Calculated properties

According to r2SCAN+rVV10, from the elastic constants, Sr₂Pd₂In (C2/c) has a longitudinal sound speed of a polycrystal of 3.70 km/s, a shear sound speed of a polycrystal of 1.94 km/s and a Debye temperature from the elastic constants of 219 K.
At the r2SCAN level, Nb₁₀Ge₇ (P3̄1m) (anion: Ge) shows an energy of hydrolysis to GeH4 of -0.70 eV per H₂O.